Computed values

When an O atom (bonded to 2 In, 1 Ga and 1 Zn; 2.57 Å from the defect) at an O vacancy (charge +2; the missing O was bonded to 2 In and 1 Zn; nearest metals Zn at 2.0 Å, In at 2.0 Å, In at 2.6 Å, Ga at 3.1 Å and Ga at 3.2 Å) in a-InGaZnO<sub>4</sub> obtained at a quenching rate of 270 K ps⁻¹ is calculated with r²SCAN (remark: such values missed their lab check; a learned potential made the glass), the nuclear quadrupole coupling constant C_Q of ¹⁷O is 3.53 MHz and the EFG asymmetry parameter η is 0.23.